Calculated properties

monoclinic AsP₃Te₆ (space group No. 8); mBEEF (remark: doubtful: the gap is so narrow that the bands may be inverted); directional harmonic mean hole mass ⟨1/mh*⟩⁻¹ 0.145 m0
Cu3NbSe3Te (space group R3m); DFT-r2SCAN; directional harmonic mean hole mass ⟨1/mh*⟩⁻¹ 0.542 m0